Calculated properties

| crystal | space group | case | functional | result | experiment |
|---|---|---|---|---|---|
| Rb2Ag2ThTe4 | C2/m | - | r2SCAN+rVV10 | field gradient Vzz (Th) 11.0 ×10²¹ V/m²; field gradient's asymmetry (Th) 0.97; quadrupole coupling size (Th) 825 MHz; highest NQR line (Th) 219 MHz | - |
| GaZnLa2 | P4/mmm, No. 123 | - | r²SCAN | resistivity times mean free path along worst axis 19.5 ×10⁻¹⁶ Ω m² | - |
| In2CuPd9 | P4/mmm, No. 123 | - | r²SCAN | absorption of a small sphere in water (400 to 700 nm) 19 μm²/μm³; absorption of a small sphere in water (700 to 1350 nm) 4.5 μm²/μm³ | - |
| K3Na3FeCl8 | C2/m | - | r2SCAN+U+rVV10 | energy above hull 38 meV/atom; density 2.21 g/cm³ | - |
| InCu4Ba2Ge3 | P-4m2, No. 115 | - | r²SCAN | interband ε2 (3 eV) 10; interband ε2 (5 eV) 6.5 | - |
| NaKCsSb | P-3m1, No. 164 | - | r2SCAN+rVV10 | hole mass (in the ab plane) 2.1 m_e; hole mass (along c) 4.6 m_e | - |
| Al3Co8Fe4Si | R-3m, No. 166 | - | r²SCAN | magnetisation 1.36 T; spin polarisation at Fermi level 100 % | - |
| FeEuNaH6 | F-43m, No. 216 | - | r²SCAN | electrons per atom (filled shells, Eu 5d) 1.6; band centre from the valence band top (filled shells, Eu 5d) -3.78 eV; electrons per atom (filled shells, Eu 4f) 6.7; band centre from the valence band top (filled shells, Eu 4f) -0.19 eV; electrons per atom (filled shells, Fe 3d) 6.9; band centre from the valence band top (filled shells, Fe 3d) -1.93 eV | - |
| ilmenite NaSbO3 | R-3 | - | r2SCAN+SOC | r2SCAN gap with the coupling 3.62 eV | band gap = 3.6 eV (ilmenite) |
| In3Au3CuPd2 | P-62m, No. 189 | - | r²SCAN | field gradient Vzz (Pd) 1.99 ×10²¹ V/m²; field gradient's asymmetry (Pd) 0.00; quadrupole coupling size (Pd) 31.8 MHz; highest NQR line (Pd) 9.54 MHz; field gradient Vzz (In) -6.86 ×10²¹ V/m²; field gradient's asymmetry (In) 0.59 | - |
| C2H8NNaO6P2 | P-1, No. 2 | - | r2SCAN+rVV10 | bulk modulus 29 GPa | - |
| CsRbGd2S4 | P-6m2 | 155Gd Mössbauer spectrum | r2SCAN+rVV10 | isomer shift against a source in SmPd3 (Gd) 0.51 mm/s; quadrupole coupling (Gd) 2.29 mm/s; field gradient Vzz (Gd) 5.20 ×10²¹ V/m²; field gradient's asymmetry (Gd) 0.01 | - |
| C10H8CuN10 | P21/c, No. 14 | - | r2SCAN+rVV10 | mean electron effective mass 21.00 m_e | - |
| Sc4As2SeS | P2/m, No. 10 | - | r²SCAN | states at the Fermi level per eV per atom of its element (Sc 3d) 0.69; states at the Fermi level per eV per atom of its element (As 4s) 0.004; states at the Fermi level per eV per atom of its element (As 4p) 0.067; states at the Fermi level per eV per atom of its element (Se 4p) 0.070; states at the Fermi level per eV per atom of its element (S 3p) 0.060 | - |
| Hg3RbCl7 | C2/m, No. 12 | - | r²SCAN | r2SCAN gap without the coupling 2.65 eV | - |
| GaAu8Ag2 | C2/m, No. 12 | - | r²SCAN | absorption of a small sphere in water (400 to 700 nm) 28 μm²/μm³; absorption of a small sphere in water (700 to 1350 nm) 1.7 μm²/μm³ | - |
| C5H9NO2PbS | P21, No. 4 | - | r2SCAN+rVV10 | mean Bader basin volume (N) 12.9 Å³; mean Bader basin volume (H) 5.7 Å³; mean Bader basin volume (Pb) 25.3 Å³; mean Bader basin volume (C) 7.3 Å³; mean Bader basin volume (O) 15.9 Å³; mean Bader basin volume (S) 25.3 Å³ | - |
| RbHC4O4Cl6 | C2/c, No. 15 | - | r2SCAN+rVV10 | bulk modulus 14 GPa | - |
| ZnCoKH6 | P312, No. 149 | - | r²SCAN | electrons per atom (filled shells, H 1s) 1.4; band centre from the valence band top (filled shells, H 1s) -3.44 eV | - |
| Nb4Ta4Mn4MgO24 | P1, No. 1 | - | r2SCAN+U | elastic constant (C24) 13.0 GPa; elastic constant (C25) 4.1 GPa; elastic constant (C26) -1.8 GPa; elastic constant (C34) 7.2 GPa; elastic constant (C35) 7.4 GPa; elastic constant (C36) -3.2 GPa | - |
| Ni3Na2Se4 | Fmmm, No. 69 | - | r²SCAN | theoretical least direct gap 0.40 eV | - |
| Zn4Ni2La3 | C2/m, No. 12 | - | r²SCAN | states at the Fermi level per eV per atom of its element (La 5d) 1.03; states at the Fermi level per eV per atom of its element (La 4f) 0.13; states at the Fermi level per eV per atom of its element (Ni 3d) 0.38; states at the Fermi level per eV per atom of its element (Zn 3d) 0.008 | - |
| Ac3SiSe2 | Immm, No. 71 | - | r2SCAN+rVV10 | field gradient Vzz (Si) 1.07 ×10²¹ V/m²; field gradient's asymmetry (Si) 0.72; field gradient Vzz (Se) -1.55 ×10²¹ V/m²; field gradient's asymmetry (Se) 0.76 | - |
| rhombohedral erbium oxide fluoride | - | - | r²SCAN | bulk modulus 160 GPa | - |